* Mg2Cd3ZnO6 in C2/m, No. 12: r²SCAN+D3(BJ) (remark: doubtful: it includes the strain energy of another functional's geometry) energy of mixing ΔE_mix (reference states: Mg5ZnO6 and Cd5ZnO6, both in space group C2/m) 37.39 meV per atom